Computed values

| Crystal | System | Functional | Remark | Work function shift ΔΦ on coating (vacuum-level step, excluding band bending) [eV] |
|---|---|---|---|---|
| bare monoclinic ZrO2(-111) | ordered monolayer of the phosphonic acid C10H6F17O3P (R-PO(OH)2 → RPO3H* + H*, R = 1H,1H,2H,2H-perfluorodecyl, H* on a surface anion), 3.38 molecules per nm², 3 per cell | optB88-vdW on rev-vdW-DF2 geometries | this kind of calculation missed its lab check; such changes were mostly too negative; protons moved, so the layer isn't quite the equation's product | 0.47 |